Calculated properties

According to PBEsol, the Ta-Co-Ni compound Ta<sub>4</sub>CoNi in Cmmm (2:2 superlattice) has a ΔH<sub>f</sub> of -0.25 eV/atom.

At the PET-OMat-S+D3(BJ) (machine-learned potential) level, KAgBr2 in P4/mmm (1 + 1 superlattice) shows a ΔH<sub>f</sub> of -1.16 eV/atom.

According to HSE06, RbBrF in I4/mmm has a ΔH<sub>f</sub> of -1.88 eV/atom.

According to PET-OMat-S (machine-learned potential), the Ti-Ni-Pt compound Ti<sub>4</sub>NiPt in P4/mmm (1:1 superlattice) has a ΔH<sub>f</sub> of -0.49 eV/atom.

According to AM05, yttrium silicide (YSi<sub>3</sub>) in Cmcm (remark: doubtful: it includes the strain energy of another functional's geometry) has a ΔH<sub>f</sub> of -0.45 eV/atom.

At the MACE-MPA-0 (machine-learned potential) level, copper silver scandium sulfide (CuAgSc<sub>2</sub>S<sub>4</sub>) in P222<sub>1</sub> (2:2 superlattice) shows a ΔH<sub>f</sub> of -1.12 eV/atom.

According to PBEsol, LaCuSi in P63/mmc has a ΔH<sub>f</sub> of -0.62 eV/atom.

According to r2SCAN, the Pt-Au-In compound PtAuIn<sub>3</sub> in P2/m (1:1 superlattice) has a ΔH<sub>f</sub> of -0.39 eV/atom.

At the PET-OMat-S (machine-learned potential) level, the Ta-Nb-Co-Ru compound TaNbCo<sub>3</sub>Ru in P2/m (1:1 superlattice) shows a ΔH<sub>f</sub> of -0.16 eV/atom.

According to PBEsol, Cd<sub>2</sub>Pb<sub>2</sub>S<sub>3</sub>Se in R3m has a ΔH<sub>f</sub> of -0.52 eV/atom.

At the LDA level, GeAsSe in C2/m (remark: doubtful: it includes the strain energy of another functional's geometry) shows a ΔH<sub>f</sub> of -0.07 eV/atom.

At the PET-OMat-S (machine-learned potential) level, Ni<sub>2</sub>PtCuCo<sub>2</sub>Si<sub>6</sub> in Pc (2:2 superlattice) shows a ΔH<sub>f</sub> of -0.30 eV/atom.